Simulation summary

r2SCAN run on SrLa2In6 [P6/mmm] finished: 400–700 nm absorption cross section per volume of a sphere in water in the small-particle limit = 18 μm²/μm³, 700–1350 nm absorption cross section per volume of a sphere in water in the small-particle limit = 4.8 μm²/μm³
r2SCAN run on tetragonal Cu4 La1 Y5 [P4/mmm] finished: 400–700 nm absorption cross section per volume of a sphere in water in the small-particle limit = 29 μm²/μm³, 700–1350 nm absorption cross section per volume of a sphere in water in the small-particle limit = 5.8 μm²/μm³
r2SCAN run on Ba3Pt2Zn9 [Immm] finished: 400–700 nm absorption cross section per volume of a sphere in water in the small-particle limit = 24 μm²/μm³, 700–1350 nm absorption cross section per volume of a sphere in water in the small-particle limit = 6.5 μm²/μm³
r2SCAN run on tetragonal Nb1 Ti1 V1 Zn1 [P4mm] finished: 400–700 nm absorption cross section per volume of a sphere in water in the small-particle limit = 11 μm²/μm³, 700–1350 nm absorption cross section per volume of a sphere in water in the small-particle limit = 4.8 μm²/μm³